Computed values

| crystal | system | functional | remark | result |
|---|---|---|---|---|
| (0001)-oriented β-Si3N4 surface exposing 6.0 Si-H sites/nm² and 6.0 NH sites/nm² | reaction N-H* + Hf(NMe2)4 → N-Hf(NMe2)3* + HNMe2 (Hf(NMe2)4 = tetrakis(dimethylamido)hafnium), A = 1.50 nm² per cell | optB88-vdW//r2SCAN+rVV10 | r2SCAN+rVV10 missed its lab check on barriers | activation energy Ea referenced to the adsorbed state 1.04 eV; ΔE‡ relative to the separated reactants 0.07 eV |
| wurtzite CoO(0001) with 5.7 bridging OH per nm² (a model of cobalt's native oxide), carrying the product of MoO2Cl2 → MoO2Cl* + Cl* | reaction MoO2Cl* + H2 → MoHO2* + HCl, A = 1.40 nm² per cell | HSE06-D3(BJ)//r2SCAN+rVV10 | not checked against measurements | activation energy Ea referenced to the adsorbed state 1.04 eV; ΔE‡ relative to the separated reactants 1.19 eV; reaction energy from the separated reactants to the adsorbed products 0.95 eV; overall reaction energy, separated reactants to separated products 1.16 eV; gaseous product desorption energy 0.21 eV |